Within r²SCAN, the (131) surface of FeNi3B2 in Fmm2 is found to have a surface energy per unit area of 2.31 J m-2.